Computed values

[r²SCAN] Ru2Al3 (I4/mmm, #139), La diffusing by the vacancy mechanism, replacing aluminum, with an aluminum-site vacancy as its partner: q_Bader(La) at the transition state = 0.59 e, m_La at the TS = 0 μ_B, relaxation volume ΔV_rel at the transition state = 10.7 Å3, d_min(La-Ru) at the TS = 2.63 angstrom, d_min(La-Al) at the TS = 2.78 angstrom